First-principles data

Compound  Case  Functional  Remark  Energy difference from the wurtzite phase, E − E$_{wurtzite}$ [meV per formula unit]
planar-constrained layered hexagonal phase of ZnO with magnesium occupying entire c-axis columns at a cation fraction of 50%  variable-cell relaxation to zero stress, Zn$_{24}$Mg$_{24}$O$_{48}$ supercell  DFT-PBEsol  not checked against measurements  19.1
cubic zinc-blende GaN with 8.33% of the cations substituted by Er  fully relaxed, single Ga$_{44}$Er$_4$N$_{48}$ SQS  DFT (r2SCAN)  not checked against measurements  25.1
Ga-substituted Al$_{0.67}$Sc$_{0.33}$N in the layered hexagonal phase, kept flat, with Ga at 50% cation-site occupancy  fully relaxed, single Ga$_{24}$Sc$_{16}$Al$_8$N$_{48}$ SQS  DFT-PBEsol  not checked against measurements  158.3
B3-type Al$_{0.75}$Sc$_{0.25}$N:Hf with cation-site occupancies of 12.5% Hf and 4.17% compensating vacancies  fully relaxed, single Al$_{28}$Sc$_{12}$Hf$_6$N$_{48}$ SQS  DFT (r2SCAN)  not checked against measurements  154.4
rock salt ZnO with Mg on 25% of the cation sites  stress-free, one quasi-random Zn36Mg12O48 cell  r2SCAN+rVV10  this method missed its lab check  50.1
NaCl-type ZnO with 16.7% Na and 16.7% Al substitution on the cation sublattice  fully relaxed, single Zn$_{32}$Na$_8$Al$_8$O$_{48}$ SQS  DFT (r2SCAN)  the same calculation in r2SCAN+rVV10 missed its lab check  60.4
B-substituted GaN in the layered hexagonal phase, kept flat, with B at 6.25% cation-site occupancy  fully relaxed, single Ga$_{45}$B$_3$N$_{48}$ SQS  DFT-PBEsol  not checked against measurements  437.8
layered hexagonal (held flat) ZnO with Mg on 50% of the cation sites  stress-free, one quasi-random Zn24Mg24O48 cell  DFT (r2SCAN)  not checked against measurements  17.5
Y-substituted GaN in the layered hexagonal phase, kept flat, with Y at 4.17% cation-site occupancy  fully relaxed, single Ga$_{46}$Y$_2$N$_{48}$ SQS  HSE06 on r2SCAN+rVV10 geometries  not checked against measurements  455.3
NaCl-type AlN with 12.5% Mg and 12.5% Si substitution on the cation sublattice  fully relaxed, single Al$_{36}$Mg$_6$Si$_6$N$_{48}$ SQS  HSE06 on r2SCAN+rVV10 geometries  the same calculation in r2SCAN+rVV10 missed its lab check  296.3
layered hexagonal (held flat) ZnO with Be on 41.7% of the cation sites  stress-free, one quasi-random Zn28Be20O48 cell  DFT (r2SCAN)  not checked against measurements  214.3
rock salt ZnO with Sr on 25% of the cation sites  stress-free, one quasi-random Zn36Sr12O48 cell  DFT (LDA)  the same calculation in r2SCAN+rVV10 missed its lab check  149.3
NaCl-type AlN with 4.17% Mg and 4.17% Si substitution on the cation sublattice  fully relaxed, single Al$_{44}$Mg$_2$Si$_2$N$_{48}$ SQS  DFT-PBEsol  the same calculation in r2SCAN+rVV10 missed its lab check  222.3
NaCl-type AlN with 16.7% Mg and 16.7% Hf substitution on the cation sublattice  fully relaxed, single Al$_{32}$Mg$_8$Hf$_8$N$_{48}$ SQS  HSE06 on r2SCAN+rVV10 geometries  the same calculation in r2SCAN+rVV10 missed its lab check  121.4
Y-substituted Al$_{0.67}$Sc$_{0.33}$N in the layered hexagonal phase, kept flat, with Y at 12.5% cation-site occupancy  fully relaxed, single Al$_{26}$Sc$_{16}$Y$_6$N$_{48}$ SQS  r2SCAN+rVV10  not checked against measurements  92.8
Be/O co-substituted B1-GaN (Be on 8.33% of cation sites, O on 8.33% of anion sites)  fully relaxed, single Ga$_{44}$Be$_4$N$_{44}$O$_4$ SQS  HSE06 on r2SCAN+rVV10 geometries  the same calculation in r2SCAN+rVV10 missed its lab check  888.0